Compound & Space group & Case & Functional & Remark & Result \\
\hline
Fe & R-3m & (0001) surface, 13.5 Å film & AM05 & - & density of states within about 0.2 eV of the Fermi level 1.370 states/eV per atom \\
(110)-oriented NbVMo2 surface & Fm-3m, cubic & 8.8 Å thick layer & WC & - & density of states within about 0.2 eV of the Fermi level 0.972 states/eV per atom \\
Ir7Rh2 & P-31m & (11-20) surface, 7.0 Å film & hybrid DFT (HSE06) & doubtful & density of states within about 0.2 eV of the Fermi level 0.872 states/eV per atom \\
Co3Ga & - & (100) surface slab, t ≈ 7 Å, outermost Ga atoms replaced with In & hybrid DFT (HSE06) & doubtful: the cells may be in different spin or electronic states, so their differences needn't come from the stated change & density of states within about 0.2 eV of the Fermi level 0.220 states/eV per atom; spin polarisation near the Fermi level 46.79 %; largest spin moment on one atom 2.153 μB \\
Ba2Zn2Al & C2/m, monoclinic & - & vdW-DF2 & - & density of states within about 0.2 eV of the Fermi level 0.863 states/eV per atom \\
Zr2Ta3C5 & I4/mmm & - & DFT (r2SCAN) & - & density of states within about 0.2 eV of the Fermi level 0.285 states/eV per atom \\
(100)-oriented NbNi2Si2 surface & I4/mmm, tetragonal & 3.6 Å thick layer & DFT-PBEsol & - & density of states within about 0.2 eV of the Fermi level 1.036 states/eV per atom \\
Ti6CrGa5 & Immm & (001) surface, 18.0 Å film & DFT (LDA) & - & density of states within about 0.2 eV of the Fermi level 0.975 states/eV per atom \\
(100)-oriented RuIr2Co surface & I4/mmm, tetragonal & 5.6 Å thick layer & hybrid DFT (HSE06) & doubtful & density of states within about 0.2 eV of the Fermi level 0.610 states/eV per atom \\
Ni3AuZn2 & P4/mmm & (110) surface, 5.9 Å film & DFT-PBEsol & - & density of states within about 0.2 eV of the Fermi level 0.710 states/eV per atom \\
Sc3Sb2Te & - & (010) surface slab, approx. thickness: 12 Å, orientation: {110} (parent cubic basis) & hybrid DFT (HSE06) & - & density of states within about 0.2 eV of the Fermi level 0.490 states/eV per atom \\
Co3Ni2 & R-3m, rhombohedral & - & DFT (LDA) & - & density of states within about 0.2 eV of the Fermi level 1.169 states/eV per atom; spin polarisation near the Fermi level -70.39 %; largest spin moment on one atom 1.571 μB \\
Hf4Se & I-42d & (100) surface, 4.1 Å film & DFT-PBEsol & - & density of states within about 0.2 eV of the Fermi level 0.985 states/eV per atom \\
Sc5IrNi4 & P4/mmm & (110) surface, 8.8 Å film & hybrid DFT (HSE06) & - & density of states within about 0.2 eV of the Fermi level 0.405 states/eV per atom \\
(010)-oriented Cu2InSeS2 surface & Cc, monoclinic & 5.8 Å thick layer & DFT (r2SCAN) & - & density of states within about 0.2 eV of the Fermi level 0.835 states/eV per atom \\
(110)-oriented rutile VO2 surface & - & 9.6 Å thick layer & hybrid DFT (HSE06) & - & density of states within about 0.2 eV of the Fermi level 0.084 states/eV per atom; spin polarisation near the Fermi level 100 %; largest spin moment on one atom 1.433 μB \\
(110)-oriented TaAu2Cu surface & P4mm, tetragonal & 10.1 Å thick layer & r2SCAN+SOC & - & density of states within about 0.2 eV of the Fermi level 0.622 states/eV per atom \\
MnPtCuAl & - & (110) surface slab, thickness t ≈ 11 Å & vdW-DF-cx & - & density of states within about 0.2 eV of the Fermi level 0.450 states/eV per atom; spin polarisation near the Fermi level -11.40 %; largest spin moment on one atom 3.926 μB \\
(001)-oriented Pd6NiIn5 surface & Immm, orthorhombic & 19.4 Å thick layer & DFT (LDA) & - & density of states within about 0.2 eV of the Fermi level 0.482 states/eV per atom \\
Sc5SnBi4 & I4/m, tetragonal & - & hybrid DFT (HSE06) & - & density of states within about 0.2 eV of the Fermi level 0.228 states/eV per atom \\
CaMn2Sb2 & P-3m1 & (11-20) surface, 4.2 Å film & DFT (LDA) & not the ground state & density of states within about 0.2 eV of the Fermi level 0.849 states/eV per atom; spin polarisation near the Fermi level -33.57 %; largest spin moment on one atom 3.682 μB \\
SrZrPt2 & - & (110) surface slab, thickness t ≈ 10 Å (ordered-cell indices) & DFT-PBEsol & - & density of states within about 0.2 eV of the Fermi level 0.612 states/eV per atom \\
Pd6Zn2B & - & (111) surface slab, around 9 Å in thickness, indices relative to the ordered structure's axes, outermost Pd exchanged for Pt & HSE12s & doubtful & density of states within about 0.2 eV of the Fermi level 0.276 states/eV per atom \\
Au2GaSb & I-42d & (110) surface, 8.0 Å film & rMS-RPBEl & - & density of states within about 0.2 eV of the Fermi level 0.440 states/eV per atom \\
(10-11)-oriented Ca3Sn surface & P63/mmc, hexagonal & 8.2 Å thick layer & SOGGA & - & density of states within about 0.2 eV of the Fermi level 1.017 states/eV per atom \\
(110)-oriented Ba8ZnGa2 surface & C2/m, monoclinic & 16.4 Å thick layer & hybrid DFT (HSE06) & - & density of states within about 0.2 eV of the Fermi level 0.764 states/eV per atom \\
PdTa2Te6 & C2/m & sheet, 2 layers & r2SCAN+rVV10 & - & density of states within about 0.2 eV of the Fermi level 0.239 states/eV per atom \\
Ti5In4 & - & (110) surface slab, t ≈ 7 Å, outermost In atoms replaced with Sn & DFT (r2SCAN) & - & density of states within about 0.2 eV of the Fermi level 0.994 states/eV per atom \\
(111)-oriented La6CSb2 surface & Fm-3m, cubic & 11.5 Å thick layer & hybrid DFT (HSE06) & - & density of states within about 0.2 eV of the Fermi level 0.915 states/eV per atom \\
(11-20)-oriented FeCoPtNi surface & R3m, rhombohedral & 6.5 Å thick layer & hybrid DFT (HSE06) & - & density of states within about 0.2 eV of the Fermi level 0.255 states/eV per atom; spin polarisation near the Fermi level -12.85 %; largest spin moment on one atom 3.377 μB \\
BaCu2Ga5 & Immm & (010) surface, 7.1 Å film & DFT (r2SCAN) & - & density of states within about 0.2 eV of the Fermi level 0.320 states/eV per atom \\
(100)-oriented VPd surface & P4/nmm, tetragonal & 9.2 Å thick layer & PBEsol+SOC & - & density of states within about 0.2 eV of the Fermi level 1.078 states/eV per atom; largest spin moment on one atom 1.576 μB; largest orbital moment on one atom, in size 0.009 μB \\